Relaxed structures from a DFT study of a P vacancy near the interface of Al2O3 on In-terminated InP(001)

They can include metastable forms and reference structures, such as a clean host or a free molecule. Learned potentials proposed many of the starting structures, and made any amorphous part.

A periodic cell (Al58H2In56O98P47, net moment 1 μB), relaxed in HSE06:
261
Lattice="11.8136 0 0 0 11.8136 0 0.3338 0.4991 31.6408" pbc="T T T"
In 6.464 5.621 0.042
O 7.592 10.591 0.023
In 0.447 0.079 0.053
In 8.938 2.989 0.164
In 11.6 6.215 0.199
In 2.74 3.316 0.252
In 5.987 0.012 0.382
In 8.858 9.129 0.71
In 2.898 9.031 1.014
P 4.521 4.716 1.548
P 7.382 1.691 1.697
P 10.224 4.634 1.695
P 1.536 1.671 1.811
P 7.315 7.429 1.773
P 10.556 10.681 1.786
P 1.408 7.285 1.943
P 4.487 10.636 2.04
In 11.516 2.892 2.95
In 5.854 3.204 3.128
In 8.906 0.194 3.187
In 8.819 6.082 3.305
In 5.951 8.972 3.316
In 11.808 9.039 3.271
In 2.946 0.303 3.439
In 3.08 5.839 3.41
P 7.314 4.623 4.726
P 7.441 10.549 4.701
P 10.283 1.709 4.77
P 4.388 1.889 4.769
P 10.414 7.485 4.751
P 4.403 7.59 4.769
P 1.474 10.529 4.767
In 2.739 3.653 5.918
In 5.902 0.284 6.141
In 11.857 0.264 6.212
In 8.816 3.221 6.219
In 0.174 5.936 6.183
In 5.916 6.156 6.233
In 2.962 9.088 6.243
In 8.939 9.064 6.183
P 1.54 1.865 7.53
P 4.389 4.691 7.641
P 4.453 10.61 7.649
P 7.382 1.702 7.676
P 10.332 4.66 7.681
P 1.48 7.596 7.679
P 7.414 7.651 7.668
P 10.363 10.589 7.661
In 8.883 0.24 9.146
In 2.956 0.332 9.055
In 5.882 3.209 9.104
In 11.836 3.176 9.115
In 8.884 6.175 9.143
In 5.924 9.132 9.134
In 11.825 9.105 9.135
In 2.986 6.167 9.157
P 4.431 1.743 10.604
P 10.371 1.713 10.619
P 1.473 4.696 10.606
P 7.387 4.689 10.59
P 4.471 7.632 10.624
P 10.369 7.629 10.633
P 1.49 10.634 10.565
P 7.408 10.582 10.626
In 2.94 9.113 12.019
In 11.836 0.241 12.12
In 5.947 0.29 12.068
In 2.952 3.231 12.064
In 8.897 3.233 12.053
In 5.958 6.167 12.116
In 11.842 6.156 12.127
In 8.881 9.095 12.096
P 7.435 1.782 13.54
P 4.441 10.571 13.455
P 1.479 1.789 13.568
P 4.455 4.671 13.556
P 10.368 4.662 13.602
P 7.469 7.603 13.624
P 1.5 7.67 13.591
P 10.329 10.569 13.59
In 3.013 0.267 14.899
In 5.963 9.19 14.944
In 8.891 0.309 15.037
In 5.92 3.197 15.044
In 2.984 6.143 15.016
In 11.821 3.213 15.139
In 8.934 6.094 15.148
In 11.752 9.057 15.092
P 4.626 1.491 16.436
P 4.589 7.604 16.421
P 1.395 10.757 16.367
P 7.27 10.772 16.455
P 10.383 1.669 16.622
P 7.405 4.594 16.617
P 1.552 4.712 16.567
P 10.479 7.468 16.713
In 2.939 9.121 17.436
In 8.795 9.119 17.534
In 3.033 2.95 17.643
In 6.298 6.449 17.953
In 8.808 2.987 18.138
In 0.295 0.466 18.158
In 6.038 0.349 18.443
In 0.462 6.165 18.441
O 1.476 7.948 18.369
O 7.279 8.111 18.601
O 1.492 2.044 18.768
O 7.763 1.396 19.137
O 4.414 3.309 19.152
H 9.574 4.048 19.267
O 2.685 10.122 19.307
O 8.628 10.21 19.364
O 4.315 0.667 19.748
O 3.37 5.983 19.675
Al 1.309 8.989 19.76
O 5.634 10.244 19.822
O 0.679 4.601 19.899
Al 7.132 9.287 19.93
Al 4.58 4.808 19.999
O 6.053 5.816 19.956
O 11.425 9.347 20.034
O 11.508 11.794 20.073
Al 1.103 2.922 20.234
Al 10.093 10.645 20.335
Al 3.973 10.831 20.319
O 11.702 6.943 20.635
Al 4.358 2.219 20.735
Al 7.949 1.403 20.95
O 11.395 2.463 21.005
O 6.234 2.158 21.118
Al 3.067 6.792 21.148
O 2.255 8.314 21.109
O 2.576 2.929 21.226
O 9.511 0.436 21.338
Al 0.419 5.492 21.389
O 7.142 8.217 21.397
Al 6.181 6.696 21.529
Al 10.949 8.333 21.519
O 4.741 3.998 21.582
O 9.543 9.543 21.632
O 8.516 3.045 21.687
Al 11.351 0.791 21.793
O 3.164 10.641 21.985
Al 10.24 3.245 22.134
Al 6.676 3.654 22.113
O 2.086 5.635 22.131
O 4.524 6.902 22.142
O 7.288 11.94 22.135
O 4.254 1.16 22.333
O 10.905 4.876 22.4
O 1.216 0.892 22.545
O 6.91 5.423 22.54
Al 3.041 4.065 22.594
Al 2.146 9.248 22.629
O 9.838 7.377 22.653
Al 8.444 8.554 22.704
O 0.33 9.037 22.696
Al 5.933 1.062 22.788
Al 8.933 11.487 23.009
Al 2.832 12.131 22.99
O 10.828 11.445 23.207
O 10.943 2.279 23.447
O 6.487 2.656 23.558
Al 10.241 6.008 23.655
O 1.583 3.709 23.769
O 2.875 8.097 23.792
O 4.128 4.757 23.856
O 8.512 9.958 23.889
Al 0.996 2.022 23.956
Al 3.796 6.56 23.958
Al 11.759 10.211 23.984
O 7.577 7.683 24.061
O 8.791 1.079 24.162
Al 7.263 5.972 24.228
O 1.776 10.327 24.233
O 8.926 5.158 24.441
O 2.751 1.243 24.531
O 6.102 0.422 24.56
O 11.711 6.346 24.598
Al 7.29 1.715 24.784
Al 1.158 5.078 24.879
O 5.257 6.805 24.922
Al 10.247 1.611 25.108
Al 8.165 8.934 25.332
Al 2.397 8.976 25.253
O 12.03 1.407 25.418
Al 5 4.665 25.402
O 6.761 4.762 25.417
O 2.602 5.916 25.395
O 10.99 9.544 25.418
O 6.341 9.573 25.646
O 9.451 7.552 25.776
Al 8.48 4.091 25.899
Al 11.377 7.756 25.89
O 10.173 3.291 25.973
Al 6.006 11.262 26.03
Al 3.63 1.47 26.055
O 4.532 3.055 26.13
Al 5.404 8.149 26.088
O 7.776 2.464 26.244
O 1.258 8.312 26.385
O 3.734 8.777 26.362
O 9.701 0.426 26.503
O 1.005 4.284 26.471
O 4.512 11.879 26.724
O 8.619 9.666 26.947
Al 10.282 10.485 26.903
Al 0.705 0.981 27.019
Al 2.61 5.105 27.137
O 4.496 5.391 27.067
O 11.144 6.504 27.199
Al 9.387 6.58 27.24
O 12.055 11.169 27.248
O 2.337 1.493 27.305
Al 11.374 3.572 27.253
O 6.589 7.505 27.316
O 8.664 5.004 27.434
O 6.861 12.065 27.394
Al 8.38 1.22 27.595
Al 2.627 8.125 27.768
Al 4.78 3.704 27.891
O 11.467 1.973 28.062
O 1.985 6.452 28.122
Al 5.579 6.351 28.316
Al 7.824 8.748 28.33
O 3.04 3.839 28.383
O 10.898 9.34 28.393
Al 5.321 0.466 28.506
O 4.234 7.675 28.547
O 4.824 2.14 28.611
O 6.183 4.624 28.626
Al 0.335 6.102 28.556
O 8.622 2.628 28.739
O 8.95 7.367 28.701
O 11.667 4.415 28.828
Al 0.419 10.368 28.78
Al 3.011 1.975 28.94
Al 7.904 4.202 28.898
O 2.026 9.553 28.858
O 6.426 9.7 28.979
O 9.072 12.029 29.047
O 3.648 11.977 29.316
Al 10.509 1.193 29.404
Al 10.164 8.309 29.703
Al 5.268 8.575 29.668
O 11.609 7.079 29.83
O 8.715 9.454 29.834
Al 7.793 10.993 29.874
O 11.708 11.698 29.888
O 6.109 7.044 29.989
Al 3.038 10.525 29.986
O 6.357 12.132 29.973
O 1.682 2.131 30.139
Al 0.505 3.45 30.19
O 8.124 4.763 30.608
O 10.84 2.448 30.732
O 4.199 9.412 30.738
H 4.19 2.958 30.86
O 1.233 4.69 31.227
O 2.088 10.806 31.432
O 10.466 8.305 31.483

A periodic cell (Al116H4In112O196P95, charge +3), relaxed in HSE06:
523
Lattice="11.8136 11.8136 0 -11.8136 11.8136 0 0.3338 0.4991 31.6408" pbc="T T T"
In -5.422 5.61 0.042
O -4.268 10.6 0.013
O 7.529 10.596 0.013
In -11.409 11.907 0.025
In 0.39 11.951 0
In -2.92 2.972 0.12
In 2.664 3.215 0.133
In -0.235 6.163 0.144
In -2.805 14.845 0.222
In 2.686 15.042 0.212
In -0.226 17.998 0.161
In -5.841 11.87 0.345
In 5.94 11.851 0.345
In -2.998 9.107 0.613
In 8.824 9.129 0.606
In 2.852 9.146 0.939
In -8.908 9.114 0.953
P 4.558 4.605 1.455
P 4.456 16.484 1.555
P -1.618 4.614 1.671
P -4.529 7.418 1.736
P 7.314 7.417 1.746
P -1.304 10.661 1.715
P 10.511 10.692 1.729
P -4.417 13.514 1.681
P 7.35 13.51 1.685
P -1.508 16.432 1.734
P 1.53 1.655 1.817
P 1.461 13.464 1.798
P 1.385 19.212 1.818
P 1.377 7.349 1.869
P 4.486 10.633 2.037
P -7.305 10.655 2.03
In 3.49 6.368 2.833
In -0.389 2.799 2.855
In 8.876 11.997 3.148
In -5.857 15.042 3.142
In 5.835 15.017 3.13
In -0.021 9.126 3.245
In -2.86 12.034 3.157
In -0.009 14.963 3.207
In -2.95 17.891 3.24
In 3.05 17.863 3.213
In -0.035 20.88 3.206
In -3.057 6.043 3.251
In -5.87 8.958 3.295
In 5.988 8.994 3.288
In -8.898 12.055 3.415
In 2.912 12.131 3.369
P -4.359 10.534 4.647
P -1.521 7.583 4.661
P 7.459 10.523 4.697
P -7.293 13.546 4.705
P -1.484 13.518 4.723
P 4.481 13.555 4.745
P -4.412 16.418 4.726
P 1.525 16.413 4.678
P 7.307 16.414 4.727
P -1.464 19.38 4.702
P -1.531 1.678 4.767
P -7.403 7.57 4.757
P 4.447 7.575 4.796
P -10.339 10.482 4.757
P 1.47 10.542 4.755
In 0.003 0.163 6.176
In -5.919 6.11 6.23
In 6.002 6.094 6.208
In -8.846 9.051 6.249
In -2.964 9.103 6.207
In 2.944 9.115 6.214
In 8.919 9.053 6.198
In -5.814 11.977 6.179
In -0.013 12.048 6.205
In 5.945 12.014 6.166
In -2.927 14.963 6.225
In 2.97 14.99 6.221
In 8.784 14.983 6.2
In 0.058 17.913 6.155
In -0.332 6.451 6.53
In -8.478 14.67 6.577
P 1.461 1.665 7.696
P -1.505 4.599 7.709
P -4.417 7.6 7.674
P 1.519 7.617 7.726
P 7.421 7.606 7.681
P -1.461 10.544 7.681
P 4.465 10.547 7.666
P 10.357 10.546 7.689
P -7.348 10.56 7.666
P -4.405 13.486 7.692
P 1.496 13.498 7.675
P 7.393 13.475 7.697
P -1.435 16.46 7.657
P 4.438 16.454 7.705
P 1.488 19.389 7.689
P 4.501 4.698 7.751
In -2.889 17.944 9.146
In 0.032 3.179 9.216
In -2.974 6.144 9.205
In 2.965 6.116 9.236
In -5.886 9.08 9.173
In 0.001 9.123 9.216
In 5.936 9.079 9.162
In -8.822 11.989 9.201
In -2.92 12.021 9.185
In 2.982 12.036 9.152
In 8.888 12.018 9.175
In -5.818 14.973 9.225
In 0.028 14.984 9.159
In 5.918 14.978 9.166
In 2.972 17.932 9.177
In 0.02 20.874 9.161
P 4.476 7.59 10.644
P -4.402 10.545 10.641
P 7.413 10.543 10.639
P 1.499 10.579 10.646
P -7.36 13.517 10.635
P -1.433 13.5 10.639
P 4.448 13.509 10.634
P 10.371 13.494 10.645
P -4.363 16.493 10.643
P 1.482 16.477 10.637
P 7.398 16.458 10.644
P -1.438 19.407 10.649
P 4.467 19.395 10.637
P 1.474 22.364 10.64
P 1.481 4.666 10.672
P -1.447 7.592 10.651
In 2.981 3.183 12.12
In -2.933 9.068 12.13
In 2.954 9.055 12.083
In 8.889 9.061 12.118
In -5.846 12.06 12.114
In 5.962 12.063 12.104
In -2.882 15.009 12.111
In 2.966 15.006 12.093
In 8.913 15.011 12.109
In 2.955 20.858 12.078
In 0.016 6.143 12.185
In 5.974 6.136 12.154
In 0.023 12.039 12.168
In 11.838 12.026 12.168
In 0.034 17.942 12.159
In 5.955 17.951 12.156
P -7.367 10.536 13.475
P 4.451 10.537 13.478
P 1.483 1.761 13.592
P -1.438 4.633 13.635
P 4.471 4.644 13.581
P -4.341 7.573 13.642
P 1.502 7.633 13.63
P 7.478 7.578 13.643
P -1.482 10.541 13.61
P 10.328 10.539 13.609
P -4.37 13.567 13.563
P 1.487 13.58 13.59
P 7.441 13.561 13.563
P -1.427 16.451 13.633
P 4.46 16.45 13.577
P 1.5 19.441 13.625
In -8.793 12.049 14.924
In 3.02 12.053 14.92
In -5.842 9.165 14.972
In 5.974 9.165 14.973
In 2.989 17.92 15.048
In 2.992 6.108 15.053
In -0.058 9.04 15.126
In -2.916 12.096 15.067
In 8.898 12.094 15.067
In -5.878 14.983 15.076
In 5.93 14.984 15.07
In -0.056 20.847 15.119
In 0.017 3.189 15.177
In -2.878 6.071 15.178
In 0.02 15.003 15.175
In -2.871 17.882 15.174
P 4.593 7.582 16.436
P 1.394 10.743 16.38
P -7.178 13.277 16.447
P 4.637 13.275 16.446
P 4.591 19.395 16.433
P 1.391 22.555 16.378
P -4.551 10.762 16.468
P 7.264 10.761 16.469
P 1.552 4.691 16.59
P -1.423 13.458 16.638
P 10.389 13.457 16.638
P -4.4 16.391 16.633
P 7.408 16.39 16.633
P 1.554 16.504 16.59
P -1.335 7.451 16.73
P -1.333 19.264 16.728
In 2.945 9.106 17.448
In 2.945 20.919 17.445
In -3.015 9.113 17.549
In 8.8 9.112 17.548
In -8.774 14.741 17.654
In 3.041 14.741 17.652
In -5.509 6.441 17.964
In 6.308 6.439 17.965
In 0.307 0.449 18.179
In 0.305 12.263 18.182
In -2.992 14.788 18.153
In 8.819 14.789 18.151
O 1.469 7.946 18.366
In 0.454 17.976 18.449
O 1.468 19.759 18.364
In 0.453 6.165 18.454
In -5.776 12.153 18.469
In 6.038 12.154 18.468
O -4.541 8.113 18.604
O 7.275 8.111 18.605
O 1.493 2.037 18.775
O 1.494 13.85 18.773
O -4.051 13.206 19.14
O 7.764 13.205 19.139
O 4.419 15.124 19.15
O -7.397 15.125 19.151
H -2.217 4.05 19.258
O -9.142 10.127 19.299
O 2.674 10.125 19.302
H -2.217 15.863 19.259
O -3.196 10.217 19.367
O 8.618 10.216 19.367
O 3.373 5.993 19.67
O -7.512 12.488 19.745
O 4.303 12.486 19.745
O 3.373 17.804 19.667
Al 1.295 8.989 19.756
O -6.188 10.256 19.812
O 5.626 10.255 19.813
Al 1.293 20.803 19.753
O 0.682 4.604 19.901
Al -4.69 9.293 19.93
Al 7.124 9.293 19.93
O 0.683 16.418 19.898
Al 4.577 4.813 19.997
O -0.408 9.345 20.017
Al 4.577 16.625 19.995
O -5.76 17.629 19.961
O 6.053 17.628 19.959
O -0.41 21.159 20.016
O -0.308 11.791 20.09
O 11.508 11.79 20.088
Al 1.1 2.924 20.236
Al 1.101 14.737 20.233
Al -1.73 10.652 20.339
Al 10.083 10.652 20.338
Al -7.857 10.839 20.315
Al 3.959 10.838 20.317
O -0.114 6.948 20.633
O -0.115 18.762 20.631
Al -7.463 14.039 20.737
Al 4.353 14.038 20.735
O -0.427 2.468 20.996
Al -3.869 13.222 20.953
Al 7.946 13.222 20.953
O -0.428 14.283 20.989
Al 3.067 6.804 21.141
O 2.246 8.321 21.103
O -5.587 13.975 21.116
O 6.229 13.974 21.115
Al 3.066 18.618 21.137
O 2.246 20.136 21.099
O 2.573 2.939 21.227
O 2.574 14.751 21.223
O -2.31 12.258 21.341
O 9.505 12.258 21.339
Al 0.424 5.499 21.39
O -4.679 8.228 21.397
O 7.135 8.228 21.396
Al 0.423 17.313 21.386
Al -5.635 6.705 21.527
Al 6.179 6.705 21.528
Al -0.874 8.339 21.513
Al -0.876 20.152 21.512
O -2.275 9.554 21.637
O -7.074 15.819 21.58
O 4.74 15.818 21.578
O -2.275 21.37 21.639
O -3.305 14.87 21.676
O 8.509 14.869 21.677
Al -0.475 12.619 21.801
Al 11.34 12.615 21.796
O 3.154 10.649 21.978
O -8.663 10.652 21.976
Al -1.581 3.255 22.12
O 2.089 5.649 22.129
O 4.523 6.919 22.141
O -4.534 11.947 22.136
O 7.283 11.946 22.136
Al -1.58 15.069 22.114
Al -5.144 15.478 22.104
Al 6.669 15.477 22.104
O 2.087 17.463 22.126
O 4.521 18.732 22.135
O -7.568 12.981 22.331
O 4.249 12.979 22.328
O -0.91 4.882 22.391
O -0.909 16.695 22.39
O -10.609 12.719 22.54
O 1.207 12.715 22.537
O -4.903 17.245 22.536
O 6.911 17.244 22.534
Al 3.042 4.078 22.591
O -1.985 7.383 22.649
Al 2.135 9.258 22.62
Al 3.04 15.891 22.587
O -1.989 19.197 22.644
Al 2.135 21.073 22.615
Al -3.377 8.565 22.703
Al 8.435 8.566 22.703
O 0.319 9.052 22.686
O 0.319 20.865 22.684
Al -5.888 12.889 22.782
Al 5.927 12.886 22.782
Al -2.894 11.5 23.012
Al 8.922 11.497 23.011
Al -8.994 12.141 22.983
Al 2.823 12.14 22.98
O -1.002 11.464 23.223
O 10.815 11.464 23.22
O -0.881 2.291 23.437
O -0.878 14.095 23.424
Al -1.57 6.013 23.64
O -5.335 14.488 23.554
O 6.482 14.484 23.553
Al -1.571 17.828 23.636
O 1.578 3.727 23.767
O 4.127 4.778 23.847
O 2.863 8.109 23.787
O 1.575 15.539 23.759
O 4.123 16.591 23.844
O 2.866 19.928 23.781
Al 0.989 2.041 23.945
Al 3.792 6.578 23.942
O -3.314 9.97 23.89
O 8.499 9.969 23.891
Al 0.995 13.85 23.944
Al 3.787 18.392 23.939
Al -0.064 10.224 23.977
Al -0.064 22.036 23.974
O -4.252 7.694 24.058
O 7.559 7.693 24.057
Al -4.534 5.978 24.213
O 1.766 10.342 24.225
O -3.041 12.913 24.162
O 8.777 12.905 24.168
Al -4.529 17.789 24.214
O 1.766 22.159 24.222
O -2.881 5.167 24.437
O -2.879 16.981 24.435
O -9.074 13.079 24.519
O 2.742 13.078 24.515
O -0.103 6.358 24.587
O -5.727 12.256 24.553
O 6.092 12.251 24.555
O -0.11 18.18 24.585
Al 7.276 13.546 24.784
Al -4.541 13.55 24.786
Al 1.16 5.094 24.877
O 5.231 6.809 24.943
Al 1.152 16.91 24.863
O 5.235 18.626 24.929
Al -1.568 13.432 25.081
Al 10.24 13.438 25.093
Al 2.387 8.994 25.243
Al 2.388 20.809 25.238
Al -3.661 8.946 25.328
Al 8.149 8.945 25.329
O 0.207 1.443 25.416
O 2.609 5.921 25.403
O -0.832 9.553 25.412
O 0.209 13.245 25.407
Al -6.815 16.532 25.394
Al 4.995 16.526 25.389
O -5.047 16.6 25.418
O 6.761 16.599 25.412
O 2.596 17.746 25.385
O -0.836 21.371 25.409
O -5.483 9.585 25.647
O 6.328 9.583 25.653
O -2.379 7.567 25.77
O -2.384 19.382 25.776
Al -3.344 4.104 25.892
Al -0.446 7.769 25.868
Al -3.335 15.914 25.89
Al -0.447 19.586 25.871
O -1.658 3.3 25.969
Al -5.83 11.275 26.009
Al 5.99 11.276 26.017
Al -8.191 13.32 26.031
Al 3.619 13.317 26.033
O -1.655 15.109 25.951
Al -6.422 8.161 26.083
Al 5.388 8.162 26.095
O -7.292 14.909 26.125
O 4.52 14.906 26.117
O -4.059 14.292 26.261
O 7.755 14.293 26.255
O 1.249 8.318 26.373
O -8.089 8.804 26.352
O 3.722 8.806 26.358
O 1.248 20.145 26.373
O 1 4.307 26.477
O -2.118 12.249 26.488
O 9.697 12.262 26.511
O 0.991 16.126 26.459
O -7.315 11.913 26.711
O 4.502 11.913 26.712
O 8.61 9.684 26.948
Al -1.538 10.497 26.891
Al 10.272 10.5 26.886
Al 0.699 1.003 27.007
O -3.201 9.676 26.951
Al 0.69 12.817 27.008
Al 2.618 5.122 27.132
O 4.509 5.414 27.087
Al 2.603 16.941 27.116
O 4.489 17.235 27.066
Al -0.451 3.59 27.232
O -0.682 6.517 27.176
Al -2.437 6.589 27.226
O 0.227 11.19 27.234
Al -0.454 15.409 27.227
O -0.679 18.343 27.184
Al -2.434 18.403 27.233
O 0.233 23.005 27.23
O -5.232 7.528 27.327
O 6.589 7.527 27.328
O -9.485 13.345 27.287
O 2.324 13.336 27.284
O -3.157 5.012 27.434
O -4.971 12.07 27.375
O 6.847 12.072 27.388
O -3.13 16.812 27.437
Al -3.443 13.018 27.562
Al 8.361 13.045 27.584
Al 2.617 19.961 27.747
Al 2.613 8.147 27.751
Al -7.016 15.543 27.88
Al 4.771 15.548 27.87
O -0.335 2.003 28.074
O 1.99 6.467 28.117
O -0.348 13.822 28.054
O 1.986 18.287 28.107
Al 5.586 6.361 28.316
Al -3.982 8.749 28.325
Al 7.829 8.757 28.322
Al 5.561 18.184 28.31
O 3.05 3.864 28.396
O -0.928 9.361 28.398
O 3.03 15.679 28.37
O -0.927 21.174 28.385
Al 0.335 6.116 28.513
O 4.232 7.703 28.533
Al -6.503 12.311 28.473
Al 5.301 12.318 28.473
Al 0.336 17.937 28.526
O 4.228 19.525 28.534
O -6.982 13.986 28.609
O 4.818 13.991 28.6
O -5.595 16.441 28.629
O 6.174 16.459 28.62
O -2.861 7.374 28.697
O -3.093 14.422 28.741
O -2.869 19.19 28.702
O -0.179 4.441 28.812
O 1.998 9.581 28.832
Al 0.388 10.413 28.778
O 8.636 14.453 28.757
O -0.169 16.259 28.807
O 2.014 21.394 28.839
Al 0.407 22.202 28.758
Al -8.8 13.814 28.905
Al 3.002 13.823 28.905
Al -3.87 15.995 28.895
Al 7.887 16.027 28.887
O -5.356 9.711 28.999
O 6.447 9.709 29.004
O -2.782 12.012 29.021
O 9.038 12.035 29.043
O -8.18 12.021 29.281
O 3.633 12.017 29.285
Al 10.468 13.026 29.374
Al -1.4 13.091 29.362
Al -1.637 8.303 29.692
Al -6.549 8.6 29.654
Al 5.257 8.596 29.657
Al -1.638 20.123 29.687
O -0.186 7.093 29.796
O -0.19 18.918 29.804
O -3.085 9.448 29.884
O 8.728 9.467 29.862
Al -8.786 10.567 29.937
Al 3.015 10.563 29.923
Al -4.052 10.988 29.857
Al 7.753 10.997 29.854
O -0.164 11.76 29.859
O -5.479 12.153 29.95
O -0.125 23.541 29.861
O -5.743 7.054 30.001
O 6.076 7.051 30.003
O 6.326 12.155 29.95
Al 0.464 3.454 30.142
O 1.699 13.995 30.136
O 1.713 2.19 30.158
Al 0.49 15.289 30.151
O -3.747 4.766 30.617
O -3.667 16.558 30.618
O -0.985 2.448 30.727
O -7.612 9.474 30.7
O 4.178 9.46 30.701
O -0.974 14.29 30.731
H -7.528 14.737 30.91
H 4.253 14.775 30.885
O 1.194 4.684 31.212
O 1.221 16.516 31.204
O -9.722 10.877 31.389
O 2.046 10.86 31.361
O -1.354 8.245 31.488
O -1.371 20.078 31.477
In -4.949 17.946 31.637
